Calculated properties

Q: What does DFT (r2SCAN) give for Ti2Co2SnSe [P-4m2]?
A: The mean atomic volume is 16 Å³/atom.

Task: estimate the DFT (r2SCAN) result for ordered LuI0.5Br2.5 [F222].
Answer: total magnetic moment per atom 0.0 Bohr magnetons per atom

Task: estimate the DFT (r2SCAN) result for AlNbO4 [I41md].
Answer: mean atomic volume 10 Å³/atom

Task: estimate the HSE06+D3 result for CdZnIn4Sn2As8 [P-42m].
Answer: calculated bandgap 0.6 eV

Task: estimate the DFT (r2SCAN) result for LaRu2RhB2 [Cmmm].
Answer: shear modulus 109 GPa and Young's modulus 279 GPa

Q: What does G0W0@r2SCAN give for Ca2InO(OH)3 [R3m] (gap: G0W0)?
A: The calculated G0W0 direct quasiparticle gap is 2.80 eV.

Task: estimate the r2SCAN, initial state alone result for HgTaO3 [P41212] (element: O).
Answer: mean initial-state EB(O 1s) 526.75 eV and maximum O 1s BE difference between sites (initial-state estimate) 0.28 eV

Q: What does hybrid DFT (HSE06) give for Cd4N2Se [I-4]?
A: The total magnetic moment per atom is 0.0 Bohr magnetons per atom.

Task: estimate the DFT (r2SCAN) result for Li4IrGa2 [R-3m].
Answer: bulk modulus B0 49 GPa

Task: estimate the DFT (r2SCAN) result for La2Fe2Si2N [C2/m].
Answer: largest local moment 2.03 Bohr magnetons, saturation magnetic polarisation Js 0.00 T, magnitude of the spin polarisation P at the Fermi energy 0.00 % and energy change from FM to the most stable non-FM ordering -199 meV per magnetic atom

Task: estimate the DFT (r2SCAN) result for CsCu2Se2 [I4/mmm].
Answer: minimum plasma frequency over polarization directions 1.04 eV, ratio of the second-largest to the largest principal plasma energy 1, solar absorption efficiency of a flat surface 72 %, luminous transmittance in daylight (200 nm film) 8 %, negative of the ratio of the real to the imaginary part of the permittivity at 555 nm 0.00 and reflectivity R(λ = 555 nm) 24 %

Task: estimate the r2SCAN+rVV10 result for defect chalcopyrite HgGa2Se4 [I-4].
Answer: total magnetic moment per atom 0.0 Bohr magnetons per atom